Calculated properties

At the BEEF-vdW level, Hf2ZrTe4SSe [Cm] shows an electronic density of states near the Fermi level (within about 0.4 eV) of 0.239 states/eV per atom and a ΔH_mix relative to Hf2ZrS5Se (Cm) and Hf2ZrTe5Se (Cm) of 7.032 meV per atom.

At the DFT (r2SCAN) level, barium strontium nickel silicide (BaSr3Ni4Si4) [I4mm] (pressure: 1 GPa) shows an electronic density of states near the Fermi level (within about 0.4 eV) of 0.639 states/eV per atom.

At the SOGGA level, Ti2CoAl3 intermetallic [P4/mmm] shows an electronic density of states near the Fermi level (within about 0.4 eV) of 0.759 states/eV per atom.

According to LDA (VWN), Ti6Cd2Cu [Fmmm] has an electronic density of states near the Fermi level (within about 0.4 eV) of 0.905 states/eV per atom.